Simulation summary

Within r2SCAN, cubic NiAl (nickel monoaluminide) [Pm-3m] (fully relaxed (110)[1-10] shear deformation) (remark: past the first instability in r2SCAN) is found to have a shortest interatomic distance d(Ni–Ni) at the highest stress for pairs that were neighbours before straining of 2.48 angstrom, a maximum Ni-Ni distance at maximum stress among pairs that are neighbors at zero strain of 3.97 angstrom, a shortest interatomic distance d(Al–Al) at the highest stress for pairs that were neighbours before straining of 2.48 angstrom, a maximum Al-Al distance at maximum stress among pairs that are neighbors at zero strain of 3.97 angstrom, a min. Ni-Al distance at max. stress (neighbors defined at zero strain) of 2.48 angstrom and a length of the longest original Ni–Al bond at the stress maximum of 2.85 angstrom.